Computed values

At the r²SCAN level, the (11-20) FeIr2 surface [P-3m1, No. 164] (slab thickness = 5.3 Å) shows a surface energy of 2.87 J/m².
At the HSE level, the (110) SrSbS2I surface [P21/m, No. 11] (slab thickness = 16.8 Å) (remark: doubtful: the cells may differ in a second way, such as a distortion that only some of them made, so their differences needn't come from the stated change) shows a surface energy of 0.10 J/m².
According to GGA-PBEsol, the (100) surface plane of GaSb (gallium(III) antimonide) [I-4m2, No. 119] (slab thickness = 5.5 Å) has a surface energy of 0.29 J/m².
According to HISS, the (110) surface of AgTeSe4 [P2/c] (7.9 Å film) (remark: doubtful: it includes the strain energy of another functional's geometry) has a surface energy of 0.02 J/m².
According to EAM (force field), the (001) Pt2AuAg8 surface [C2/m, No. 12] (slab thickness = 12.2 Å) has a surface energy of 1.72 J/m².
At the GAM level, the (110) PdNi2Zn3 surface [P4/mmm, No. 123] (slab thickness = 5.9 Å) (remark: doubtful: it includes the strain energy of another functional's geometry) shows a surface energy of 1.45 J/m².
According to GGA-PBEsol, the (100) LaAuN surface [P4/nmm, No. 129] (slab thickness = 3.6 Å) has a surface energy of 1.11 J/m².
At the vdW-DF3-opt1 level, the (110) TiNi2Cu surface [P4/mmm, No. 123] (slab thickness = 10.7 Å) (remark: doubtful: it includes the strain energy of another functional's geometry) shows a surface energy of 1.98 J/m².
At the optB88-vdW level, the (100) WRu3 surface [I4/mmm, No. 139] (slab thickness = 3.8 Å) (remark: doubtful: it includes the strain energy of another functional's geometry) shows a surface energy of 3.24 J/m².
According to N12, the (010) surface of Y6Rh5Cu [Cmmm] (21.5 Å film) (remark: doubtful: it includes the strain energy of another functional's geometry) has a surface energy of 1.40 J/m².
According to r²SCAN+SOC, the (001) W6Mo surface [I4/mmm, No. 139] (slab thickness = 11.0 Å) (remark: doubtful: it includes the strain energy of another functional's geometry) has a surface energy of 4.36 J/m².
According to r²SCAN, the (010) Hf3Ti2In surface [Cmmm, No. 65] (slab thickness = 13.2 Å) has a surface energy of 2.16 J/m².
At the DFT-LDA level, the (110) RhCoZnAl surface [F-43m, No. 216] (slab thickness = 10.3 Å) (remark: doubtful: it includes the strain energy of another functional's geometry) shows a surface energy of 2.37 J/m².
At the GGA-PBEsol level, the (100) GaAl4As4Sb surface [I-4m2, No. 119] (slab thickness = 6.1 Å) shows a surface energy of 0.78 J/m².
At the HSE level, the (100) surface of CdHg2Zn2Se5 [I-4m2] (6.3 Å film) shows a surface energy of 0.29 J/m².
According to DFT-LDA, the (010) Rb2HOCl surface [P21/m, No. 11] (slab thickness = 4.4 Å) (remark: doubtful: it includes the strain energy of another functional's geometry) has a surface energy of 0.35 J/m².